Simulation summary

With LAK, we obtain for tetragonal ordered AlSb<sub>0.6</sub>As<sub>0.4</sub> (space group I-4m2) an electron band mass of 0.38 mₑ.